Calculated properties

Na2ZnPtO4 [P2/c] was studied in a calculation of effective masses (r2SCAN on HSE06's structure, without spin-orbit coupling), where its splitting between the top two valence bands at the VBM equals 0.37 eV. Within DFT (r2SCAN), rhombohedral HgTl₂O [No. 160] is found to have a splitting between the top two valence bands at the VBM of 1.57 eV. CuIn2PS2 [Cm] was studied in a calculation of effective masses (r2SCAN on HSE06's structure, without spin-orbit coupling), where its splitting between the top two valence bands at the VBM equals 0.09 eV. Within a calculation of effective masses (r2SCAN on HSE06's structure, without spin-orbit coupling), orthorhombic Ga₂GeO₅ [No. 63] is found to have a splitting between the top two valence bands at the VBM of 0.32 eV. Within a calculation of effective masses (r2SCAN on HSE06's structure, without spin-orbit coupling), monoclinic LaLu₃S₆ [No. 11] is found to have a splitting between the top two valence bands at the VBM of 0.46 eV. Within r2SCAN+U, triclinic BiCo₈O₄(PO₄)₃F₄ [No. 1] is found to have a splitting between the top two valence bands at the VBM of 0.14 eV, a smallest separation ΔE_min to the next band for near-edge hole states of 0.08 eV and a magnitude of the exchange splitting of the valence band edge of 0.01 eV. Within a calculation of effective masses (r2SCAN on HSE06's structure, without spin-orbit coupling), tetragonal Zn₅SeS₄ [No. 82] is found to have a splitting between the top two valence bands at the VBM of 0.00 eV. Within a calculation of effective masses (r2SCAN on HSE06's structure, without spin-orbit coupling), orthorhombic Mg₂SnGeN₄ [No. 31] is found to have a splitting between the top two valence bands at the VBM of 0.05 eV. Within DFT (r2SCAN), LiTl3O2 [C2/m] is found to have a splitting between the top two valence bands at the VBM of 0.60 eV. Within a calculation of effective masses (r2SCAN on HSE06's structure, without spin-orbit coupling), chalcopyrite-type CuPN₂ is found to have a splitting between the top two valence bands at the VBM of 0.23 eV. Within DFT (r2SCAN), rhombohedral Pb₄GeTe₅ [No. 166] is found to have a splitting between the top two valence bands at the VBM of 0.28 eV. Within a calculation of effective masses (r2SCAN on HSE06's structure, without spin-orbit coupling), orthorhombic calcium plumbate (Ca₂PbO₄) [No. 55] is found to have a splitting between the top two valence bands at the VBM of 0.34 eV. Within a calculation of effective masses (r2SCAN on HSE06's structure, without spin-orbit coupling), monoclinic Na₂MgSiO₄ [No. 7] is found to have a splitting between the top two valence bands at the VBM of 0.07 eV. Within DFT (r2SCAN), rhombohedral aluminum monoselenide (AlSe) [No. 166] is found to have a splitting between the top two valence bands at the VBM of 1.51 eV. Within a calculation of effective masses (r2SCAN on HSE06's structure, without spin-orbit coupling), β-calcium tetraborate is found to have a splitting between the top two valence bands at the VBM of 0.00 eV. wurtz-stannite Cu₂HgSiS₄ was studied in a calculation of effective masses (r2SCAN on HSE06+D3's structure, without spin-orbit coupling), where its splitting between the top two valence bands at the VBM equals 0.12 eV.